Calculated properties

Q: What does vdW-DF-cx give for a Cl dopant on a Te site (Cl_Te) in Hf3S3Se2Te in P3m1, no. 156 (1 in 4) (remark: doubtful: it includes the strain energy of another functional's geometry)?
A: The substitution energy is -1.68 eV.

Q: What does DFT (PBEsol) give for a Li dopant on a Cd site (Li_Cd) in Rb2SrCdAs2 in P-4m2, no. 115 (1 in 4)?
A: The substitution energy is 0.56 eV.

Q: What does MACE-MPA-0 (machine-learned potential) give for a Cu dopant on a Ni site (Cu_Ni) in Ru3IrNiAl5 in P4mm, no. 99 (1 in 4)?
A: The substitution energy is 0.66 eV.

Task: estimate the r²SCAN+SOC result for a Ta dopant on a Hf site (Ta_Hf) (3-fold site) in Hf4BiAsP2 in P-6m2, no. 187 (1 in 16) (remark: doubtful: it includes the strain energy of another functional's geometry).
Answer: substitution energy 1.37 eV

Q: What does DFT (r2SCAN) give for N substituting for O in RbYbO2 in R-3m (1 in 14) (remark: doubtful)?
A: The substitution energy is 5.10 eV.

Task: estimate the DFT (PBEsol) result for a Br dopant on a S site (Br_S) (next to 2 Ac and 1 Y) in Cs2AcYS4 in P2/m, no. 10 (1 in 16).
Answer: substitution energy 0.62 eV

Q: What does PET-MAD-S 1.6+D3(BJ) (machine-learned potential) give for S substituting for N (next to 1 Al, 3 Sc and 2 Y) in YSc4AlN6 in Cm (1 in 12)?
A: The substitution energy is 1.30 eV.

Q: What does DFT (PBEsol) give for Se substituting for As in Cu3AsS4 in Pmn21 (1 in 4)?
A: The substitution energy is 1.23 eV.

Task: estimate the r²SCAN+D3(BJ)-ATM result for Bi substituting for Ge (site 2 of 2) in SnGe3O8 in C2 (1 in 6) (remark: doubtful: it includes the strain energy of another functional's geometry).
Answer: substitution energy 3.58 eV

Task: estimate the r²SCAN+D3(BJ) result for a Ta dopant on a Zr site (Ta_Zr) (site 3 of 3) in ordered Hf0.25Zr0.75S1.5Se0.5 in P2/m, no. 10 (1 in 6).
Answer: substitution energy 2.22 eV

Q: What does DFT (r2SCAN) give for V substituting for Sn in ZnSnSb2 in I-42d (1 in 8) (remark: doubtful)?
A: The substitution energy is 0.98 eV.

Q: What does hybrid DFT (HSE06) give for a P dopant on a Te site (P_Te) (site 2 of 4) in Sb6S2Te7 in C2/m, no. 12 (1 in 21) (remark: doubtful: the cells may differ in a second way, such as a distortion that only some of them made, so their differences needn't come from the stated change)?
A: The substitution energy is 1.11 eV.

Q: What does AM05 give for a Mo dopant on a Ni site (Mo_Ni) in delta-Al3Ni2 (1 in 12) (remark: doubtful: it includes the strain energy of another functional's geometry)?
A: The substitution energy is 3.09 eV.

Q: What does AM05 give for Cd substituting for Ni in Ni3Si in Pm-3m (1 in 24) (remark: doubtful: it includes the strain energy of another functional's geometry)?
A: The substitution energy is 2.17 eV.

Task: estimate the hybrid DFT (HSE06) result for a Si dopant on an As site (Si_As) (site 1 of 2) in InGa5P3As3 in Pmm2, no. 25 (1 in 6).
Answer: substitution energy 1.95 eV

Q: What does hybrid DFT (HSE06) give for a Ca dopant on a Sr site (Ca_Sr) in SrAl4O7 in C2/c, no. 15 (1 in 4)?
A: The substitution energy is 0.15 eV.

Q: What does SevenNet-l3i5 (machine-learned potential) give for a Cd dopant on a Zn site (Cd_Zn) in Rh4ZnGe2 in P4/mmm, no. 123 (1 in 4)?
A: The substitution energy is 1.38 eV.

Q: What does optPBE-vdW give for a Sb dopant on a Ge site (Sb_Ge) (site 2 of 6) in ordered Sn0.3Ge0.6Si0.1 in Cm, no. 8 (1 in 18)?
A: The substitution energy is 0.52 eV.

Task: estimate the MACE-MPA-0 (machine-learned potential) result for a Hf dopant on a Ta site (Hf_Ta) (next to 8 Ta) in Ta7Mo in C2/m, no. 12 (1 in 28).
Answer: substitution energy 0.43 eV

Task: estimate the DFT (r2SCAN) result for Ta substituting for Zr in ZrWO4 in I41/amd (1 in 4).
Answer: substitution energy 3.18 eV

Task: estimate the hybrid DFT (HSE06) result for a Ga dopant on a Zn site (Ga_Zn) in HfPd9Zn2 in P4/mmm, no. 123 (1 in 4).
Answer: substitution energy -0.84 eV

Task: estimate the DFT (r2SCAN) result for Mg substituting for In (site 2 of 2) in ScIn2N3 in Cc (1 in 12).
Answer: substitution energy 0.28 eV

Task: estimate the DFT (PBEsol) result for a Ge dopant on an In site (Ge_In) in ordered In0.5Al0.5Sb in R3m, no. 160 (under -1% of biaxial strain in the (0001) plane ({111} on the underlying cubic axes), 1 in 7) (remark: doubtful).
Answer: substitution energy 0.60 eV

Task: estimate the PET-OMat-S+D3(BJ) (machine-learned potential) result for a Zn dopant on a Cu site (Zn_Cu) in KNaCuAs in P2_1/m, no. 11 (1 in 8).
Answer: substitution energy 0.17 eV

Task: estimate the rSCAN result for substitutional Sn (Sn_Bi) in rhombohedral Bi in R-3m, no. 166 (1 in 32) (remark: doubtful).
Answer: substitution energy 0.37 eV

Q: What does vdW-DF-cx give for a Hf dopant on a Sc site (Hf_Sc) in ScIn in P4/mmm, no. 123 (1 in 16) (remark: doubtful: it includes the strain energy of another functional's geometry)?
A: The substitution energy is 0.75 eV.

Q: What does DFT (PBEsol) give for Ti substituting for Zr (site 1 of 2) in ZrCo3B2 in R-3m (1 in 6)?
A: The substitution energy is 0.20 eV.

Task: estimate the LAK result for a Sb dopant on a Be site (Sb_Be) in bromellite (BeO) (1 in 24) (remark: doubtful: it includes the strain energy of another functional's geometry).
Answer: substitution energy 12.40 eV

Q: What does DFT (r2SCAN) give for a Li dopant on a Nb site (Li_Nb) in cubic perovskite BaNbO3 (1 in 8)?
A: The substitution energy is -0.48 eV.

Q: What does PET-OMat-S (machine-learned potential) give for Ga substituting for As in Pt5NiAs in Pmmm (1 in 4)?
A: The substitution energy is -0.50 eV.

Q: What does PET-MAD-S 1.6 (machine-learned potential) give for a P dopant on a S site (P_S) (site 1 of 2) in La4PtSeS2 in P2/m, no. 10 (1 in 8)?
A: The substitution energy is 1.01 eV.

Q: What does DFT (r2SCAN) give for a Sn dopant on a Ge site (Sn_Ge) in Pt7AlGe2 in I4/mmm, no. 139 (1 in 6)?
A: The substitution energy is 0.22 eV.